## monoclinic ZrO2 (space group P21/c), Se on O's site, charge -1, spin 1/2, on the O site with 3 Zr at a mean 2.09 Å, about C1 symmetry, nucleus: Zr with 7 O at 2.06 to 2.29 Å, 3.13 Å from the atom with the most spin
DD-PBE0 on HSE06 geometries results
remark: not checked against measurements
quadrupole coupling eQVzz/h of ⁹¹Zr: -7.58 MHz

## HfZrO4 (space group Pc), Ag on Hf's site, polar orthorhombic phase, Hf and Zr in alternate (001) planes, charge 0, spin 1/2, about C1 symmetry, nucleus: Zr with 7 O at 2.02 to 2.27 Å, 2.1 Å from the atom with the most spin
r²SCAN on HSE06 geometries results
remark: not checked against measurements; the sign means little, as η is near 1
quadrupole coupling eQVzz/h of ⁹¹Zr: -29.8 MHz